compound & symmetry & theory & magnetic moment [μB per atom] \\
\hline
F$_{6}$InMoZn & P312, #149 & DFT-PBEsol & 0.33 \\